Simulation summary

PdAg₆Au intermetallic in P6̄m2; r2SCAN; occupation n_4d per Pd atom 9.6; occupied Pd 4d band center relative to the Fermi level -2.09 eV; occupation n_4d per Ag atom 9.9; occupied Ag 4d band center relative to the Fermi level -4.61 eV; occupation n_5d per Au atom 9.8; occupied Au 5d band center relative to the Fermi level -4.38 eV
La₃Y₂ScTe₆ (lanthanum yttrium scandium telluride) in C2/m; r2SCAN+rVV10; occupation n_5d per La atom 2.3; occupation n_4f per La atom 0.2; occupied La 4f band center relative to the Fermi level -1.91 eV; occupation n_4d per Y atom 2.2; occupation n_3d per Sc atom 1.9; occupied Sc 3d band center relative to the Fermi level -2.64 eV
La₃FeBr₃ (lanthanum iron bromide) in P2₁/m; r2SCAN+rVV10; occupation n_5d per La atom 2.0; occupied La 5d band center relative to the valence band maximum -2.22 eV; occupation n_4f per La atom 0.2; occupied La 4f band center relative to the valence band maximum -1.71 eV; occupation n_3d per Fe atom 7.0; occupied Fe 3d band center relative to the valence band maximum -1.54 eV
Gd₅As₂O₁₀I in C2/m; r2SCAN; occupation n_4p per As atom 1.8; occupied As 4p band center relative to the valence band maximum -4.28 eV; occupation n_2p per O atom 4.9; occupied O 2p band center relative to the valence band maximum -2.96 eV; occupation n_5p per I atom 5.3; occupied I 5p band center relative to the valence band maximum -1.88 eV